First-principles data

revPBE+D3(BJ) predicts that AuTlO2 (gold thallium oxide) (R-3m) has a density of states within about 0.2 eV of the Fermi level of 0.309 states/eV per atom and a mean Fermi velocity of 3.283 10⁵ m/s.

DFT (PBEsol) gives B2NP (Cm) (-0.75% biaxial strain in the (001) plane) a volume of 8.5 Å³ per atom.